- cubic Sr8RuIr3 in Pm-3m, no. 221: OFR2 (remark: doubtful: the cell and its end members may not have kept one structure) energy relative to the composition-weighted average of Sr2Ir and Sr2Ru in their Fm-3m forms -0.778 meV/atom